N_i at the Σ5 (210)[001] STGB in RuAl (CsCl type) (solute coverage of 0.84 nm⁻²) was studied in r²SCAN (remark: not checked against measurements), where its segregation energy from the same sort of site in bulk RuAl (negative if bound) (most stable site) equals -0.13 eV.